DFT results

Crystal; Symmetry; Case; Functional; Remark; Result
trigonal CaMn₂O₈; P3̄m1; -; r2SCAN+D3(BJ); -; "lattice parameter a 6.020 Å; c-axis lattice parameter 4.998 Å; calculated density 2.942 g/cm³; average nearest-neighbour interatomic distance 1.655 Å; mean bond length at the Mn site for 4-fold coordination 1.592 Å"
1T-HfSe₂; -; Te atom occupying a Hf lattice site, 1 in 9; r2SCAN+rVV10; -; "lattice parameter a 3.781 Å; c-axis lattice parameter 6.195 Å; ⟨dNN⟩ (dopant site, 6-fold coordination) 2.758 Å; volume change per atom 1.338 %"
tetragonal Hf₅Mn₄Fe; P4/mmm; -; DFT (r2SCAN); -; "lattice parameter a 3.207 Å; c-axis lattice parameter 16.88 Å; calculated density 11.17 g/cm³; average nearest-neighbour interatomic distance 2.813 Å; shortest interatomic contact 2.742 Å"
cubic Ba₂NiBiO₆; Fm3̄m; Mn atom occupying a Ni lattice site, 1 in 4; DFT (r2SCAN); -; "lattice parameter a 8.181 Å; ⟨dNN⟩ (dopant site, 6-fold coordination) 1.929 Å; volume change per atom 0.524 %"
hexagonal SrAgCu; P6̄m2; -; DFT (r2SCAN); -; "lattice parameter a 4.508 Å; c-axis lattice parameter 4.151 Å; calculated density 5.888 g/cm³; average nearest-neighbour interatomic distance 2.845 Å; shortest interatomic contact 2.603 Å"
triclinic Pt₁₀GeSi₄; P1̄; Sn atom occupying a Si lattice site (site 2 of 2), 1 in 8; DFT (r2SCAN); -; "lattice parameter a 4.150 Å; lattice parameter b 5.592 Å; c-axis lattice parameter 10.78 Å; ⟨dNN⟩ (dopant site, 8-fold coordination) 2.690 Å; volume change per atom 2.183 %"
tetragonal Pb₄SnTe₅; I4/mmm; -; hybrid DFT (HSE06); -; "lattice parameter a 4.587 Å; c-axis lattice parameter 32.44 Å; calculated density 7.714 g/cm³; average nearest-neighbour interatomic distance 3.223 Å; shortest interatomic contact 3.190 Å"
cubic TiCu₃S₄; P4̄3m; Se atom occupying a S lattice site, 1 in 16; DFT (r2SCAN); -; "lattice parameter a 5.459 Å; ⟨dNN⟩ (dopant site, 4-fold coordination) 2.441 Å; volume change per atom 0.661 %"
tetragonal K₂Na₂SeTe; P4mm; -; DFT (r2SCAN); -; "lattice parameter a 4.889 Å; c-axis lattice parameter 8.005 Å"
LaSnO; -; (100) slab, about 10 Å thick (on the ordered crystal's own axes); DFT (PBEsol); -; "lattice parameter a 4.042 Å; lattice parameter b 8.319 Å; average nearest-neighbour interatomic distance 2.516 Å; geometric thickness (center to center of the outermost atoms) 8.127 Å"
rhombohedral CdS; R3m; Se atom occupying a S lattice site (site 3 of 3), 1 in 12; DFT (r2SCAN); -; "lattice parameter a 4.176 Å; c-axis lattice parameter 30.59 Å; ⟨dNN⟩ (dopant site, 4-fold coordination) 2.632 Å; volume change per atom 1.089 %"
rhombohedral Sn₃Ge₄; R3̄m; As atom occupying a Ge lattice site (site 2 of 4), 1 in 24; DFT (r2SCAN); -; "lattice parameter a 4.301 Å; c-axis lattice parameter 73.84 Å; ⟨dNN⟩ (dopant site, 4-fold coordination) 2.703 Å; volume change per atom 0.702 %"
ScTi2Fe3; P4/mmm; V substituting for Ti, 1 in 8; DFT (r2SCAN); -; "lattice parameter a 2.966 Å; c-axis lattice parameter 9.030 Å; ⟨dNN⟩ (dopant site, 8-fold coordination) 2.494 Å; volume change per atom -0.748 %"
Sc2Zr3C4; C2/m; Nb substituting for Zr (6-fold site), 1 in 9; DFT (r2SCAN); -; "lattice parameter a 11.02 Å; lattice parameter b 3.312 Å; c-axis lattice parameter 8.200 Å; ⟨dNN⟩ (dopant site, 6-fold coordination) 2.306 Å; volume change per atom -1.662 %"
cubic BaSrMgIn; F4̄3m; Zn atom occupying a Mg lattice site, 1 in 8; DFT (r2SCAN); -; "lattice parameter a 8.377 Å; ⟨dNN⟩ (dopant site, 8-fold coordination) 3.526 Å; volume change per atom -1.060 %"
tetragonal InGa₂AlP₄; I4̄; Cd atom occupying an Al lattice site, 1 in 4; DFT (r2SCAN); -; "lattice parameter a 5.584 Å; c-axis lattice parameter 11.21 Å; ⟨dNN⟩ (dopant site, 4-fold coordination) 2.525 Å; volume change per atom 1.240 %"
monoclinic Pd₃Se₄; C2/m; -; r2SCAN+D3(BJ); -; "lattice parameter a 6.498 Å; lattice parameter b 3.737 Å; c-axis lattice parameter 11.37 Å; calculated density 7.790 g/cm³; average nearest-neighbour interatomic distance 2.474 Å; mean bond length at the Se site for 3-fold coordination 2.480 Å"
Ti8Co3Ag; P4/mmm; Cd substituting for Ag, 1 in 4; DFT (PBEsol); -; "lattice parameter a 2.943 Å; c-axis lattice parameter 20.16 Å; ⟨dNN⟩ (dopant site, 12-fold coordination) 2.926 Å; volume change per atom 0.480 %"
ScRu2Bi; Fm-3m; -; DFT (r2SCAN); -; "lattice parameter a 6.466 Å; calculated density 11.21 g/cm³; average nearest-neighbour interatomic distance 2.800 Å; shortest interatomic contact 2.800 Å"
tetragonal Hf₂MnB₂; P4/mbm; Re atom occupying a Mn lattice site, 1 in 6; DFT (r2SCAN); -; "lattice parameter a 6.094 Å; c-axis lattice parameter 3.345 Å; ⟨dNN⟩ (dopant site, 12-fold coordination) 2.700 Å; volume change per atom 1.028 %"
InNbO4; P2/c; Re substituting for Nb, 1 in 4; hybrid DFT (HSE06); -; "lattice parameter a 4.833 Å; lattice parameter b 5.759 Å; c-axis lattice parameter 5.171 Å; ⟨dNN⟩ (dopant site, 6-fold coordination) 1.965 Å; volume change per atom -0.170 %"
orthorhombic Ba₄SeTe₃; Cmmm; -; DFT (r2SCAN); -; "lattice parameter a 9.856 Å; lattice parameter b 13.92 Å; c-axis lattice parameter 4.918 Å"
TlSnBr3; Cmcm; Cl substituting for Br (4-fold site), 1 in 18; DFT (r2SCAN); -; "lattice parameter a 4.504 Å; lattice parameter b 13.67 Å; c-axis lattice parameter 11.07 Å; ⟨dNN⟩ (dopant site, 4-fold coordination) 3.046 Å; volume change per atom -0.082 %"
tetragonal InGaSb₂; I4̄2d; Si atom occupying an In lattice site, 1 in 8; DFT (r2SCAN); -; "lattice parameter a 6.358 Å; c-axis lattice parameter 12.51 Å; ⟨dNN⟩ (dopant site, 4-fold coordination) 2.669 Å; volume change per atom -0.792 %"
tetragonal YCoSi; P4/nmm; Hf atom occupying an Y lattice site, 1 in 8; DFT (r2SCAN); -; "lattice parameter a 3.863 Å; c-axis lattice parameter 6.865 Å; ⟨dNN⟩ (dopant site, 8-fold coordination) 2.743 Å; volume change per atom -2.608 %"
monoclinic Ba₂Sc₂O₅; Cm; -; hybrid DFT (HSE06); -; "lattice parameter a 8.477 Å; lattice parameter b 16.26 Å; c-axis lattice parameter 5.928 Å"
rhombohedral W₅Al₂C₃; R3̄m; Mo atom occupying a W lattice site (site 3 of 3), 1 in 20; DFT (r2SCAN); doubtful: the cells may differ in a second way, such as a distortion that only some of them made, so their differences needn't come from the stated change; "lattice parameter a 3.010 Å; c-axis lattice parameter 48.62 Å; volume change per atom -0.070 %"
TiS2I2; -; Sb substituting for S (site 1 of 2) in a sheet, 1 in 12; DFT (r2SCAN); -; "lattice parameter a 7.173 Å; lattice parameter b 11.92 Å; geometric thickness (center to center of the outermost atoms) 4.391 Å; mean nearest-neighbor distance dNN of the dopant site 2.373 Å; change in the in-plane area per atom -0.020 %"
triclinic Ca₂Zn₂P₃; P1̄; -; DFT (r2SCAN); -; "lattice parameter a 4.039 Å; lattice parameter b 7.859 Å; c-axis lattice parameter 9.322 Å"
tetragonal ScCo₂In; P4/mmm; -; DFT (r2SCAN); -; "lattice parameter a 4.246 Å; c-axis lattice parameter 3.239 Å"
trigonal Mg₃RuZn₈; P3m1; -; DFT (r2SCAN); -; "lattice parameter a 5.052 Å; c-axis lattice parameter 8.120 Å"
2H-BaNiO3; P63/mmc; Sr substituting for Ba, 1 in 6; DFT (r2SCAN); -; "lattice parameter a 5.608 Å; c-axis lattice parameter 4.774 Å; ⟨dNN⟩ (dopant site, 12-fold coordination) 2.870 Å; volume change per atom -1.558 %"